DFT results

r²SCAN gives Hf3Ru4Ge (Pmmm) a volume-normalised absorption cross-section of a small spherical particle in water over 400–700 nm of 8.3 μm²/μm³ and a volume-normalised absorption cross-section of a small spherical particle in water over 700–1350 nm of 3.5 μm²/μm³.

r²SCAN predicts that Hf3Mn2Zn (P4/mmm) has a volume-normalised absorption cross-section of a small spherical particle in water over 400–700 nm of 16 μm²/μm³ and a volume-normalised absorption cross-section of a small spherical particle in water over 700–1350 nm of 7.1 μm²/μm³.

r²SCAN gives Ca2Au3Sn (Fmmm) a volume-normalised absorption cross-section of a small spherical particle in water over 400–700 nm of 28 μm²/μm³ and a volume-normalised absorption cross-section of a small spherical particle in water over 700–1350 nm of 6.1 μm²/μm³.

r²SCAN predicts that Ca2NiGa7 (P-4m2) has a volume-normalised absorption cross-section of a small spherical particle in water over 400–700 nm of 11 μm²/μm³ and a volume-normalised absorption cross-section of a small spherical particle in water over 700–1350 nm of 5.6 μm²/μm³.

r²SCAN predicts that La6CoRh2Au (R3) has a volume-normalised absorption cross-section of a small spherical particle in water over 400–700 nm of 17 μm²/μm³ and a volume-normalised absorption cross-section of a small spherical particle in water over 700–1350 nm of 5.5 μm²/μm³.

r²SCAN predicts that Mg2CuSi (Amm2) has a volume-normalised absorption cross-section of a small spherical particle in water over 400–700 nm of 10 μm²/μm³ and a volume-normalised absorption cross-section of a small spherical particle in water over 700–1350 nm of 5.8 μm²/μm³.

r²SCAN predicts that Mg2InGa (P4/mmm) has a volume-normalised absorption cross-section of a small spherical particle in water over 400–700 nm of 7.3 μm²/μm³ and a volume-normalised absorption cross-section of a small spherical particle in water over 700–1350 nm of 2.5 μm²/μm³.

r²SCAN predicts that ScMgAg4 (C2/m) has a volume-normalised absorption cross-section of a small spherical particle in water over 400–700 nm of 20 μm²/μm³ and a volume-normalised absorption cross-section of a small spherical particle in water over 700–1350 nm of 6.4 μm²/μm³.

r²SCAN gives Pt2NiAl (I4/mmm) a volume-normalised absorption cross-section of a small spherical particle in water over 400–700 nm of 14 μm²/μm³ and a volume-normalised absorption cross-section of a small spherical particle in water over 700–1350 nm of 5.1 μm²/μm³.

r²SCAN gives Y6Ru5In (Cmmm) a volume-normalised absorption cross-section of a small spherical particle in water over 400–700 nm of 19 μm²/μm³ and a volume-normalised absorption cross-section of a small spherical particle in water over 700–1350 nm of 5.7 μm²/μm³.

r²SCAN gives YSc2Ir3 (P4/mmm) a volume-normalised absorption cross-section of a small spherical particle in water over 400–700 nm of 23 μm²/μm³ and a volume-normalised absorption cross-section of a small spherical particle in water over 700–1350 nm of 3.8 μm²/μm³.

r²SCAN predicts that Rb2Cu2ScS4 (C2/m) has a volume-normalised absorption cross-section of a small spherical particle in water over 400–700 nm of 5.1 μm²/μm³ and a volume-normalised absorption cross-section of a small spherical particle in water over 700–1350 nm of 7.3 μm²/μm³.

r²SCAN predicts that Sc5PdPt2 (Pbam) has a volume-normalised absorption cross-section of a small spherical particle in water over 400–700 nm of 20 μm²/μm³ and a volume-normalised absorption cross-section of a small spherical particle in water over 700–1350 nm of 5.8 μm²/μm³.

r²SCAN predicts that V12PtSi3 (Pmmm) has a volume-normalised absorption cross-section of a small spherical particle in water over 400–700 nm of 11 μm²/μm³ and a volume-normalised absorption cross-section of a small spherical particle in water over 700–1350 nm of 3.1 μm²/μm³.

r²SCAN gives NbO2 (niobium dioxide) (C2/m) a volume-normalised absorption cross-section of a small spherical particle in water over 400–700 nm of 15 μm²/μm³ and a volume-normalised absorption cross-section of a small spherical particle in water over 700–1350 nm of 7.2 μm²/μm³.

r²SCAN predicts that ScCu12 (I4/mmm) has a volume-normalised absorption cross-section of a small spherical particle in water over 400–700 nm of 17 μm²/μm³ and a volume-normalised absorption cross-section of a small spherical particle in water over 700–1350 nm of 3.0 μm²/μm³.

r²SCAN gives ScPd2Au (Pmmn) a volume-normalised absorption cross-section of a small spherical particle in water over 400–700 nm of 14 μm²/μm³ and a volume-normalised absorption cross-section of a small spherical particle in water over 700–1350 nm of 7.0 μm²/μm³.

r²SCAN predicts that RuRhInSn (Pmmm) has a volume-normalised absorption cross-section of a small spherical particle in water over 400–700 nm of 16 μm²/μm³ and a volume-normalised absorption cross-section of a small spherical particle in water over 700–1350 nm of 6.0 μm²/μm³.

r²SCAN gives AcAmN2 (R-3m) a volume-normalised absorption cross-section of a small spherical particle in water over 400–700 nm of 19 μm²/μm³ and a volume-normalised absorption cross-section of a small spherical particle in water over 700–1350 nm of 10 μm²/μm³.

r²SCAN predicts that MgCoRuSn (F-43m) has a volume-normalised absorption cross-section of a small spherical particle in water over 400–700 nm of 23 μm²/μm³ and a volume-normalised absorption cross-section of a small spherical particle in water over 700–1350 nm of 5.1 μm²/μm³.

r²SCAN gives Zr3Ir2PdZn2Al (Amm2) a volume-normalised absorption cross-section of a small spherical particle in water over 400–700 nm of 14 μm²/μm³ and a volume-normalised absorption cross-section of a small spherical particle in water over 700–1350 nm of 5.9 μm²/μm³.

r²SCAN gives Sc2InGa (P4/mmm) a volume-normalised absorption cross-section of a small spherical particle in water over 400–700 nm of 14 μm²/μm³ and a volume-normalised absorption cross-section of a small spherical particle in water over 700–1350 nm of 7.1 μm²/μm³.

r²SCAN gives La2Ir4Ga3Sb (P-4m2) a volume-normalised absorption cross-section of a small spherical particle in water over 400–700 nm of 16 μm²/μm³ and a volume-normalised absorption cross-section of a small spherical particle in water over 700–1350 nm of 4.6 μm²/μm³.

r²SCAN gives ScAg7Zn5 (Imm2) a volume-normalised absorption cross-section of a small spherical particle in water over 400–700 nm of 20 μm²/μm³ and a volume-normalised absorption cross-section of a small spherical particle in water over 700–1350 nm of 2.9 μm²/μm³.

r²SCAN gives Zr7Ag (Fm-3m) a volume-normalised absorption cross-section of a small spherical particle in water over 400–700 nm of 17 μm²/μm³ and a volume-normalised absorption cross-section of a small spherical particle in water over 700–1350 nm of 3.5 μm²/μm³.

r2SCAN+rVV10 gives La5TeS4 (Immm) a volume-normalised absorption cross-section of a small spherical particle in water over 400–700 nm of 38 μm²/μm³ and a volume-normalised absorption cross-section of a small spherical particle in water over 700–1350 nm of 15 μm²/μm³.

r²SCAN gives LaRhIr2 (R-3m) a volume-normalised absorption cross-section of a small spherical particle in water over 400–700 nm of 12 μm²/μm³ and a volume-normalised absorption cross-section of a small spherical particle in water over 700–1350 nm of 3.1 μm²/μm³.

r²SCAN gives Th2Zn2In (Cmmm) a volume-normalised absorption cross-section of a small spherical particle in water over 400–700 nm of 13 μm²/μm³ and a volume-normalised absorption cross-section of a small spherical particle in water over 700–1350 nm of 3.0 μm²/μm³.

r²SCAN gives LaMg2AgAu4 (R-3m) a volume-normalised absorption cross-section of a small spherical particle in water over 400–700 nm of 19 μm²/μm³ and a volume-normalised absorption cross-section of a small spherical particle in water over 700–1350 nm of 4.4 μm²/μm³.

r²SCAN gives SrCa2Mg3 (P4/mmm) a volume-normalised absorption cross-section of a small spherical particle in water over 400–700 nm of 35 μm²/μm³ and a volume-normalised absorption cross-section of a small spherical particle in water over 700–1350 nm of 8.5 μm²/μm³.

r²SCAN predicts that Pt5Au3 (Pmmm) has a volume-normalised absorption cross-section of a small spherical particle in water over 400–700 nm of 17 μm²/μm³ and a volume-normalised absorption cross-section of a small spherical particle in water over 700–1350 nm of 3.0 μm²/μm³.

r²SCAN predicts that La2Cu3Zn6 (P-62m) has a volume-normalised absorption cross-section of a small spherical particle in water over 400–700 nm of 18 μm²/μm³ and a volume-normalised absorption cross-section of a small spherical particle in water over 700–1350 nm of 3.3 μm²/μm³.